Simulation summary

TaRh₂Ni in I4/mmm
functional: LDA
remark: doubtful: it includes the strain energy of another functional's geometry
formation energy: -0.43 eV per atom

BaSrPt in P3m1
functional: GGA-PBEsol
formation energy: -0.58 eV per atom

YbCr2Si2 in I4/mmm
functional: GGA-PBEsol
remark: doubtful
formation energy: -0.37 eV per atom

Ni4Cu4Zn in I4/mmm
functional: HSE
remark: doubtful: it includes the strain energy of another functional's geometry
formation energy: 0.06 eV per atom

InAlS3 in Cmc21, sheet, 1 layer
functional: TM
remark: doubtful: it includes the strain energy of another functional's geometry
formation energy: -0.88 eV per atom

HfZrTiTe₄Se₂ in Cm
functional: LDA
remark: doubtful: it includes the strain energy of another functional's geometry
formation energy: -0.97 eV per atom

HfSeHBr in R3m, sheet, 1 layer
functional: r2SCAN+SOC
remark: doubtful: it includes the strain energy of another functional's geometry
formation energy: -1.28 eV per atom

ScIn2N3 in P-3m1
functional: r²SCAN
formation energy: -0.67 eV per atom